{"formula": "interstitial H at the Σ5 (210)[001] symmetric tilt grain boundary in diamond-cubic Si", "case": "q = +1, boundary area per solute 0.99 nm²", "xc": "DFT (PBEsol)", "remark": "not checked against measurements; no finite-size charge correction", "solute binding energy at the most stable site relative to an interstitial site in bulk Si, negative if bound [eV]": -0.35}